Crystal & Symmetry & System & Theory & Remark & Specific surface energy [J m⁻²] \\
\hline
Zr2TaNb2Mn6Fe2Al2 & I-4 & (121) surface & r2SCAN meta-GGA & - & 2.31 \\
GaMn2PaGe (110) & I4mm & - & r2SCAN meta-GGA & - & 1.78 \\
BiPt3IrHfSc3Sb3 (13-41) & R3m & - & r2SCAN meta-GGA & may be polar & 1.55 \\
Ni4Si3B & Pm & (111) surface, no spin & r2SCAN meta-GGA & - & 1.67 \\
N2H8KSiF7 (011) & P2_12_12_1 & - & r2SCAN meta-GGA & - & 0.26 \\
Mn4VB3 (105) & I4/mcm & - & r2SCAN meta-GGA & - & 2.58 \\
SrBr2 (111) & P4/n & - & r2SCAN meta-GGA & - & 0.26 \\
CoMn3Ta2 (02-21) & R-3m & - & r2SCAN meta-GGA & - & 2.65 \\